Relaxed structures from a DFT study of these cases:
- MoF6 adsorbed on Mo(110), with half a layer of O in threefold hollows (2×1)
- the reaction MoF6 → MoF5* + F* on Mo(110), with half a layer of O in threefold hollows (2×1)

They can include metastable forms and reference structures, such as a clean host or a free molecule. Learned potentials proposed many of the starting structures, and made any amorphous part.

A slab (F6Mo65O8), relaxed in r2SCAN+rVV10 with the first 32 atoms held:
79
Lattice="10.8912 0 0 -3.6304 10.2683 0 0 0 25" pbc="T T F"
Mo 0.908 1.284 6
Mo 3.63 1.284 6
Mo 6.353 1.284 6
Mo 9.076 1.284 6
Mo 0 3.851 6
Mo 2.723 3.851 6
Mo 5.446 3.851 6
Mo 8.168 3.851 6
Mo -0.908 6.418 6
Mo 1.815 6.418 6
Mo 4.538 6.418 6
Mo 7.261 6.418 6
Mo -1.815 8.985 6
Mo 0.908 8.985 6
Mo 3.63 8.985 6
Mo 6.353 8.985 6
Mo 0 0 8.223
Mo 2.723 0 8.223
Mo 5.446 0 8.223
Mo 8.168 0 8.223
Mo -0.908 2.567 8.223
Mo 1.815 2.567 8.223
Mo 4.538 2.567 8.223
Mo 7.261 2.567 8.223
Mo -1.815 5.134 8.223
Mo 0.908 5.134 8.223
Mo 3.63 5.134 8.223
Mo 6.353 5.134 8.223
Mo -2.723 7.701 8.223
Mo 0 7.701 8.223
Mo 2.723 7.701 8.223
Mo 5.446 7.701 8.223
Mo 3.616 1.301 10.441
Mo 9.052 1.294 10.42
Mo 8.15 3.866 10.421
Mo 1.801 6.425 10.434
Mo 7.245 6.436 10.423
Mo 0.889 8.998 10.424
Mo 6.335 9.006 10.421
Mo 0.906 1.286 10.477
Mo 6.333 1.305 10.491
Mo 0 3.854 10.476
Mo 2.717 3.859 10.453
Mo 5.43 3.87 10.502
Mo -0.906 6.421 10.484
Mo 4.537 6.434 10.475
Mo -1.818 8.991 10.479
Mo 3.621 8.994 10.479
Mo 5.331 0.078 12.632
Mo 10.771 0.074 12.62
Mo 9.858 2.638 12.606
Mo 8.969 5.211 12.624
Mo 2.62 7.789 12.616
Mo 8.063 7.774 12.62
Mo 1.815 2.519 12.682
Mo 7.271 2.535 12.686
Mo 4.426 2.589 12.73
Mo 0.933 5.114 12.708
Mo 6.375 5.1 12.684
Mo 3.521 5.209 12.656
Mo 0.023 7.666 12.696
Mo 5.468 7.675 12.681
Mo -0.901 10.217 12.687
Mo 4.55 10.239 12.691
O 1.294 0.885 13.795
O 6.747 0.911 13.81
O 0.369 3.46 13.763
O 5.905 3.502 13.822
O -0.517 6.048 13.805
O 4.985 6.077 13.796
O -1.422 8.6 13.803
O 4.023 8.613 13.798
F 3.45 2.668 14.735
F 2.497 5.154 14.73
F 4.702 4.58 16.035
F 1.348 3.218 16.179
Mo 3.021 3.929 16.289
F 3.564 2.73 17.578
F 2.563 5.188 17.55

A slab (F6Mo65O8), relaxed in r2SCAN+rVV10 with the first 32 atoms held:
79
Lattice="10.8912 0 0 -3.6304 10.2683 0 0 0 25" pbc="T T F"
Mo 0.908 1.284 6
Mo 3.63 1.284 6
Mo 6.353 1.284 6
Mo 9.076 1.284 6
Mo 0 3.851 6
Mo 2.723 3.851 6
Mo 5.446 3.851 6
Mo 8.168 3.851 6
Mo -0.908 6.418 6
Mo 1.815 6.418 6
Mo 4.538 6.418 6
Mo 7.261 6.418 6
Mo -1.815 8.985 6
Mo 0.908 8.985 6
Mo 3.63 8.985 6
Mo 6.353 8.985 6
Mo 0 0 8.223
Mo 2.723 0 8.223
Mo 5.446 0 8.223
Mo 8.168 0 8.223
Mo -0.908 2.567 8.223
Mo 1.815 2.567 8.223
Mo 4.538 2.567 8.223
Mo 7.261 2.567 8.223
Mo -1.815 5.134 8.223
Mo 0.908 5.134 8.223
Mo 3.63 5.134 8.223
Mo 6.353 5.134 8.223
Mo -2.723 7.701 8.223
Mo 0 7.701 8.223
Mo 2.723 7.701 8.223
Mo 5.446 7.701 8.223
Mo 3.623 1.311 10.437
Mo 9.058 1.298 10.415
Mo 8.147 3.861 10.42
Mo 1.803 6.432 10.443
Mo 7.237 6.442 10.431
Mo 0.898 9.002 10.423
Mo 6.36 8.994 10.432
Mo 0.894 1.284 10.468
Mo 6.345 1.294 10.482
Mo -0.014 3.852 10.464
Mo 2.7 3.855 10.456
Mo 5.431 3.861 10.498
Mo -0.936 6.444 10.475
Mo 4.5 6.409 10.462
Mo -1.817 9.002 10.483
Mo 3.628 8.996 10.479
Mo 5.363 0.049 12.632
Mo 10.799 0.119 12.609
Mo 9.895 2.663 12.619
Mo 8.944 5.234 12.597
Mo 5.433 7.688 12.608
Mo 2.739 0.004 12.669
Mo 7.288 2.529 12.685
Mo 1.802 2.57 12.692
Mo 4.466 2.621 12.658
Mo 0.858 5.141 12.671
Mo 6.355 5.098 12.67
Mo 3.515 5.182 12.686
Mo -0.045 7.721 12.653
Mo 2.548 7.786 12.673
Mo 4.57 10.25 12.672
Mo 8.027 7.725 12.81
O 1.325 0.916 13.807
O 6.776 0.895 13.804
O 0.378 3.495 13.813
O 5.926 3.475 13.813
O -0.542 6.081 13.783
O -1.349 8.701 13.827
O 4.1 8.554 13.895
O 5.025 6.089 13.956
F 2.319 6.114 14.145
F 3.269 3.442 14.185
F 7.42 7.566 14.813
Mo 5.381 7.573 15.3
F 5.809 9.262 15.875
F 3.735 7.38 16.127
F 6.043 6.293 16.447

A slab (F6Mo65O8), relaxed in r2SCAN+rVV10 with the first 32 atoms held:
79
Lattice="10.8912 0 0 -3.6304 10.2683 0 0 0 25" pbc="T T F"
Mo 0.908 1.284 6
Mo 3.63 1.284 6
Mo 6.353 1.284 6
Mo 9.076 1.284 6
Mo 0 3.851 6
Mo 2.723 3.851 6
Mo 5.446 3.851 6
Mo 8.168 3.851 6
Mo -0.908 6.418 6
Mo 1.815 6.418 6
Mo 4.538 6.418 6
Mo 7.261 6.418 6
Mo -1.815 8.985 6
Mo 0.908 8.985 6
Mo 3.63 8.985 6
Mo 6.353 8.985 6
Mo 0 0 8.223
Mo 2.723 0 8.223
Mo 5.446 0 8.223
Mo 8.168 0 8.223
Mo -0.908 2.567 8.223
Mo 1.815 2.567 8.223
Mo 4.538 2.567 8.223
Mo 7.261 2.567 8.223
Mo -1.815 5.134 8.223
Mo 0.908 5.134 8.223
Mo 3.63 5.134 8.223
Mo 6.353 5.134 8.223
Mo -2.723 7.701 8.223
Mo 0 7.701 8.223
Mo 2.723 7.701 8.223
Mo 5.446 7.701 8.223
Mo 3.621 1.298 10.417
Mo 9.078 1.29 10.438
Mo 2.718 3.88 10.43
Mo 1.782 6.424 10.438
Mo 7.242 6.426 10.418
Mo 0.892 9.003 10.448
Mo 6.337 9.014 10.438
Mo 0.912 1.302 10.478
Mo 6.343 1.285 10.465
Mo -0.019 3.86 10.5
Mo 5.444 3.858 10.476
Mo 8.157 3.868 10.452
Mo -0.924 6.424 10.467
Mo 4.532 6.431 10.477
Mo -1.837 9.01 10.478
Mo 3.59 8.975 10.464
Mo 4.474 2.616 12.623
Mo 9.918 2.582 12.635
Mo 3.501 5.262 12.64
Mo 2.617 7.731 12.639
Mo 8.057 7.753 12.606
Mo 4.514 10.266 12.618
Mo 2.687 0.004 12.651
Mo 5.288 0.164 12.681
Mo 1.848 2.567 12.66
Mo 7.245 2.553 12.69
Mo 0.905 5.108 12.688
Mo 6.325 5.135 12.664
Mo 8.946 5.289 12.68
Mo -0.044 7.661 12.687
Mo 5.45 7.685 12.66
Mo 10.744 0.086 12.813
O 1.406 0.989 13.835
O 0.448 3.47 13.79
O 5.846 3.512 13.805
O 4.94 6.069 13.805
O -1.458 8.626 13.783
O -0.478 6.049 13.855
O 4.075 8.625 13.915
O 6.845 0.842 13.953
F 8.715 3.548 14.092
F 1.405 8.652 14.089
F 6.546 10.087 14.824
Mo 4.503 10.072 15.301
F 8.556 1.441 15.994
F 2.857 9.833 16.12
F 5.149 8.717 16.37

A slab (F6Mo65O8), relaxed in r2SCAN+rVV10 with the first 32 atoms held:
79
Lattice="10.8912 0 0 -3.6304 10.2683 0 0 0 25" pbc="T T F"
Mo 0.908 1.284 6
Mo 3.63 1.284 6
Mo 6.353 1.284 6
Mo 9.076 1.284 6
Mo 0 3.851 6
Mo 2.723 3.851 6
Mo 5.446 3.851 6
Mo 8.168 3.851 6
Mo -0.908 6.418 6
Mo 1.815 6.418 6
Mo 4.538 6.418 6
Mo 7.261 6.418 6
Mo -1.815 8.985 6
Mo 0.908 8.985 6
Mo 3.63 8.985 6
Mo 6.353 8.985 6
Mo 0 0 8.223
Mo 2.723 0 8.223
Mo 5.446 0 8.223
Mo 8.168 0 8.223
Mo -0.908 2.567 8.223
Mo 1.815 2.567 8.223
Mo 4.538 2.567 8.223
Mo 7.261 2.567 8.223
Mo -1.815 5.134 8.223
Mo 0.908 5.134 8.223
Mo 3.63 5.134 8.223
Mo 6.353 5.134 8.223
Mo -2.723 7.701 8.223
Mo 0 7.701 8.223
Mo 2.723 7.701 8.223
Mo 5.446 7.701 8.223
Mo 3.613 1.303 10.421
Mo 9.05 1.298 10.422
Mo 2.696 3.855 10.436
Mo 8.14 3.877 10.444
Mo 1.802 6.428 10.438
Mo 7.261 6.424 10.448
Mo 0.904 8.997 10.435
Mo 6.342 8.997 10.442
Mo 0.894 1.296 10.479
Mo 6.348 1.287 10.483
Mo 5.457 3.845 10.456
Mo -0.036 3.873 10.472
Mo -0.925 6.436 10.498
Mo 4.537 6.427 10.48
Mo -1.82 9.007 10.475
Mo 3.618 8.999 10.466
Mo 3.562 5.113 12.529
Mo 5.343 0.033 12.62
Mo 10.795 0.113 12.629
Mo 4.43 2.647 12.62
Mo 9.859 2.671 12.61
Mo -0.037 7.718 12.647
Mo 5.418 7.669 12.596
Mo 2.741 0 12.672
Mo 1.804 2.535 12.688
Mo 7.249 2.537 12.679
Mo 0.896 5.126 12.722
Mo 6.351 5.147 12.702
Mo 8.977 5.184 12.724
Mo 2.614 7.731 12.696
Mo 8.05 7.808 12.684
Mo 4.56 10.241 12.686
O 1.293 0.915 13.815
O 6.748 0.907 13.786
O 0.393 3.465 13.818
O 5.814 3.495 13.804
O 2.365 6.04 13.821
O -0.479 6.106 13.832
O 4.103 8.613 13.798
O -1.336 8.689 13.811
F 5.542 6.228 14.467
F 7.941 5.199 14.679
F 7.416 7.734 14.818
Mo 6.906 6.314 16.062
F 6.044 4.788 16.539
F 8.446 6.662 16.968
F 5.883 7.351 17.211

A slab (F6Mo65O8), relaxed in r2SCAN+rVV10 with the first 32 atoms held:
79
Lattice="10.8912 0 0 -3.6304 10.2683 0 0 0 25" pbc="T T F"
Mo 0.908 1.284 6
Mo 3.63 1.284 6
Mo 6.353 1.284 6
Mo 9.076 1.284 6
Mo 0 3.851 6
Mo 2.723 3.851 6
Mo 5.446 3.851 6
Mo 8.168 3.851 6
Mo -0.908 6.418 6
Mo 1.815 6.418 6
Mo 4.538 6.418 6
Mo 7.261 6.418 6
Mo -1.815 8.985 6
Mo 0.908 8.985 6
Mo 3.63 8.985 6
Mo 6.353 8.985 6
Mo 0 0 8.223
Mo 2.723 0 8.223
Mo 5.446 0 8.223
Mo 8.168 0 8.223
Mo -0.908 2.567 8.223
Mo 1.815 2.567 8.223
Mo 4.538 2.567 8.223
Mo 7.261 2.567 8.223
Mo -1.815 5.134 8.223
Mo 0.908 5.134 8.223
Mo 3.63 5.134 8.223
Mo 6.353 5.134 8.223
Mo -2.723 7.701 8.223
Mo 0 7.701 8.223
Mo 2.723 7.701 8.223
Mo 5.446 7.701 8.223
Mo 3.613 1.282 10.417
Mo 9.064 1.318 10.43
Mo 2.717 3.844 10.419
Mo 8.12 3.874 10.444
Mo 1.806 6.438 10.414
Mo 0.909 8.991 10.448
Mo 6.339 9.005 10.429
Mo 0.907 1.286 10.485
Mo 6.34 1.299 10.481
Mo 0 3.857 10.465
Mo 5.425 3.86 10.467
Mo -0.916 6.431 10.489
Mo 4.527 6.427 10.495
Mo 7.246 6.427 10.467
Mo -1.823 8.995 10.479
Mo 3.625 9.003 10.467
Mo 3.48 5.148 12.53
Mo 5.333 0.068 12.625
Mo 10.814 0.056 12.641
Mo 4.441 2.61 12.63
Mo 9.874 2.683 12.631
Mo 0.904 5.069 12.643
Mo 9.009 5.153 12.637
Mo 5.371 7.731 12.617
Mo 8.188 0.042 12.656
Mo 1.842 2.483 12.677
Mo 7.248 2.598 12.685
Mo 0.006 7.645 12.669
Mo 2.612 7.687 12.746
Mo 8.005 7.828 12.683
Mo -0.875 10.215 12.693
Mo 6.375 5.199 12.848
O 1.292 0.885 13.818
O 6.751 0.96 13.774
O 0.44 3.436 13.796
O 5.796 3.529 13.825
O -0.428 5.998 13.791
O -1.347 8.608 13.82
O 4.088 8.741 13.772
O 7.803 6.154 13.863
F 5.394 6.492 14.505
F 3.523 4.891 14.691
F 2.462 7.159 14.843
Mo 3.908 6.307 15.984
F 4.507 7.922 16.532
F 5.098 5.245 16.931
F 2.543 5.755 17.073

A slab (F6Mo65O8), relaxed in r2SCAN+rVV10 with the first 32 atoms held:
79
Lattice="10.8912 0 0 -3.6304 10.2683 0 0 0 25" pbc="T T F"
Mo 0.908 1.284 6
Mo 3.63 1.284 6
Mo 6.353 1.284 6
Mo 9.076 1.284 6
Mo 0 3.851 6
Mo 2.723 3.851 6
Mo 5.446 3.851 6
Mo 8.168 3.851 6
Mo -0.908 6.418 6
Mo 1.815 6.418 6
Mo 4.538 6.418 6
Mo 7.261 6.418 6
Mo -1.815 8.985 6
Mo 0.908 8.985 6
Mo 3.63 8.985 6
Mo 6.353 8.985 6
Mo 0 0 8.223
Mo 2.723 0 8.223
Mo 5.446 0 8.223
Mo 8.168 0 8.223
Mo -0.908 2.567 8.223
Mo 1.815 2.567 8.223
Mo 4.538 2.567 8.223
Mo 7.261 2.567 8.223
Mo -1.815 5.134 8.223
Mo 0.908 5.134 8.223
Mo 3.63 5.134 8.223
Mo 6.353 5.134 8.223
Mo -2.723 7.701 8.223
Mo 0 7.701 8.223
Mo 2.723 7.701 8.223
Mo 5.446 7.701 8.223
Mo 3.628 1.307 10.424
Mo 9.052 1.3 10.429
Mo 2.726 3.848 10.437
Mo 8.168 3.878 10.446
Mo 1.799 6.424 10.429
Mo 7.238 6.444 10.407
Mo 0.899 8.992 10.43
Mo 6.327 9.013 10.441
Mo 0.905 1.292 10.474
Mo 6.341 1.292 10.496
Mo -0.009 3.856 10.498
Mo 5.441 3.859 10.473
Mo -0.907 6.431 10.48
Mo 4.522 6.434 10.473
Mo -1.818 8.994 10.472
Mo 3.618 8.998 10.488
Mo 10.74 0.148 12.635
Mo 9.927 2.584 12.649
Mo 3.512 5.181 12.623
Mo 6.325 5.173 12.631
Mo 2.621 7.733 12.645
Mo 8.062 7.725 12.619
Mo 1.626 10.239 12.582
Mo 8.161 0.018 12.73
Mo 1.851 2.518 12.671
Mo 4.459 2.577 12.743
Mo 7.258 2.587 12.664
Mo 0.934 5.081 12.688
Mo 8.924 5.284 12.657
Mo -0.001 7.617 12.668
Mo 5.45 7.717 12.686
Mo -0.915 10.193 12.663
O 1.342 0.875 13.796
O 0.471 3.448 13.803
O 5.945 3.623 13.784
O -0.464 6.031 13.826
O 4.908 6.087 13.775
O -1.448 8.574 13.782
O 4.003 8.628 13.806
F 8.741 3.55 14.1
O 7.122 1.084 14.184
F 1.679 9.729 14.685
F 4.567 1.846 14.809
Mo 6.102 0.972 15.778
F 6.602 2.58 16.47
F 3.772 10.224 16.599
F 4.877 0.368 17.02

A slab (F6Mo65O8, net moment 1.5 μB), relaxed in r2SCAN+rVV10 with the first 32 atoms held:
79
Lattice="10.8912 0 0 -3.6304 10.2683 0 0 0 25" pbc="T T F"
Mo 0.908 1.284 6
Mo 3.63 1.284 6
Mo 6.353 1.284 6
Mo 9.076 1.284 6
Mo 0 3.851 6
Mo 2.723 3.851 6
Mo 5.446 3.851 6
Mo 8.168 3.851 6
Mo -0.908 6.418 6
Mo 1.815 6.418 6
Mo 4.538 6.418 6
Mo 7.261 6.418 6
Mo -1.815 8.985 6
Mo 0.908 8.985 6
Mo 3.63 8.985 6
Mo 6.353 8.985 6
Mo 0 0 8.223
Mo 2.723 0 8.223
Mo 5.446 0 8.223
Mo 8.168 0 8.223
Mo -0.908 2.567 8.223
Mo 1.815 2.567 8.223
Mo 4.538 2.567 8.223
Mo 7.261 2.567 8.223
Mo -1.815 5.134 8.223
Mo 0.908 5.134 8.223
Mo 3.63 5.134 8.223
Mo 6.353 5.134 8.223
Mo -2.723 7.701 8.223
Mo 0 7.701 8.223
Mo 2.723 7.701 8.223
Mo 5.446 7.701 8.223
Mo 3.635 1.298 10.445
Mo 9.054 1.3 10.428
Mo 2.721 3.847 10.43
Mo 8.167 3.879 10.432
Mo 1.8 6.426 10.429
Mo 7.241 6.446 10.407
Mo 0.894 8.995 10.428
Mo 6.331 9.01 10.434
Mo 0.9 1.291 10.478
Mo 6.333 1.299 10.495
Mo -0.012 3.857 10.498
Mo 5.439 3.866 10.466
Mo -0.909 6.43 10.482
Mo 4.521 6.435 10.471
Mo -1.817 8.993 10.474
Mo 3.608 9.01 10.497
Mo 10.743 0.131 12.634
Mo 7.253 2.61 12.644
Mo 3.519 5.162 12.619
Mo 6.327 5.167 12.63
Mo 2.611 7.745 12.636
Mo 8.055 7.726 12.619
Mo 1.834 2.516 12.671
Mo 4.42 2.594 12.747
Mo 9.908 2.583 12.658
Mo 0.929 5.08 12.686
Mo 8.923 5.256 12.656
Mo -0.006 7.624 12.668
Mo 5.449 7.709 12.685
Mo -0.916 10.192 12.668
Mo 1.644 10.216 12.674
Mo 4.53 10.265 12.697
O 1.331 0.879 13.795
O 0.461 3.453 13.802
O 5.937 3.618 13.777
O -0.476 6.032 13.816
O 4.898 6.08 13.771
O -1.454 8.574 13.783
O 4.011 8.629 13.798
O 6.817 1.001 13.932
F 8.743 3.524 14.131
F 1.521 9.643 14.731
F 4.414 1.905 14.768
Mo 5.977 0.955 15.777
F 6.787 2.513 16.308
F 3.732 10.223 16.52
F 4.712 0.494 17.021

A slab (F6Mo65O8, net moment 1.8 μB), relaxed in r2SCAN+rVV10 with the first 32 atoms held:
79
Lattice="10.8912 0 0 -3.6304 10.2683 0 0 0 25" pbc="T T F"
Mo 0.908 1.284 6
Mo 3.63 1.284 6
Mo 6.353 1.284 6
Mo 9.076 1.284 6
Mo 0 3.851 6
Mo 2.723 3.851 6
Mo 5.446 3.851 6
Mo 8.168 3.851 6
Mo -0.908 6.418 6
Mo 1.815 6.418 6
Mo 4.538 6.418 6
Mo 7.261 6.418 6
Mo -1.815 8.985 6
Mo 0.908 8.985 6
Mo 3.63 8.985 6
Mo 6.353 8.985 6
Mo 0 0 8.223
Mo 2.723 0 8.223
Mo 5.446 0 8.223
Mo 8.168 0 8.223
Mo -0.908 2.567 8.223
Mo 1.815 2.567 8.223
Mo 4.538 2.567 8.223
Mo 7.261 2.567 8.223
Mo -1.815 5.134 8.223
Mo 0.908 5.134 8.223
Mo 3.63 5.134 8.223
Mo 6.353 5.134 8.223
Mo -2.723 7.701 8.223
Mo 0 7.701 8.223
Mo 2.723 7.701 8.223
Mo 5.446 7.701 8.223
Mo 3.629 1.306 10.425
Mo 9.056 1.3 10.424
Mo 2.71 3.86 10.423
Mo 8.165 3.873 10.442
Mo 1.806 6.437 10.448
Mo 7.245 6.431 10.407
Mo 0.902 8.997 10.439
Mo 6.34 9.001 10.423
Mo 0.895 1.296 10.466
Mo 6.334 1.291 10.496
Mo -0.014 3.862 10.498
Mo 5.441 3.864 10.47
Mo -0.907 6.427 10.485
Mo 4.518 6.435 10.48
Mo -1.817 8.99 10.465
Mo 3.604 9.004 10.511
Mo 10.759 0.13 12.619
Mo 3.516 5.181 12.625
Mo 8.06 7.72 12.616
Mo -0.933 10.204 12.635
Mo 5.268 0.005 12.689
Mo 1.825 2.535 12.658
Mo 4.419 2.624 12.67
Mo 7.252 2.587 12.668
Mo 9.914 2.583 12.659
Mo 0.93 5.101 12.693
Mo 6.323 5.127 12.653
Mo 8.919 5.245 12.666
Mo -0.021 7.639 12.655
Mo 5.48 7.682 12.666
Mo 2.628 7.8 12.72
Mo 4.568 10.256 12.669
O 1.341 0.899 13.783
O 0.455 3.468 13.8
O 5.882 3.547 13.801
O -0.482 6.041 13.815
O 4.903 6.067 13.779
O -1.45 8.587 13.776
O 4.153 8.631 13.809
O 6.886 0.923 13.956
F 8.731 3.482 14.146
F 4.475 1.29 14.436
F 1.818 9.069 14.493
Mo 6.082 0.553 15.745
F 6.483 2.193 16.516
F 3.943 10.066 16.545
F 1.001 10.222 16.7
